Calculations on ZrHg3 (Pm-3m) with r2SCAN, for the best-conducting or the mean polarisation yield an energy of the lowest plasmon for the best-conducting or the mean polarisation of 11.78 eV.